First-principles data

| formula | case | method | remark | reaction energy (from the separated reactants to the adsorbed products) [eV] | reaction energy (from the separated reactants to the separated products) [eV] | reaction energy (from the separated reactants to the separated products, with the surface annealed) [eV] | desorption energy of the gaseous product [eV] |
|---|---|---|---|---|---|---|---|
| aminated m-HfO2(001) (3.8 μ-NH2 and 3.8 μ-OH per nm²) | reaction N-H* + Hf(NMe2)4 → N-Hf(NMe2)3* + HNMe2 (Hf(NMe2)4 = tetrakis(dimethylamido)hafnium), 1.06 nm² supercell | HSE06-D3(BJ)//r2SCAN+rVV10 | not checked against measurements; the slab has a lower form | -1.77 | -1.38 | -1.53 | 0.38 |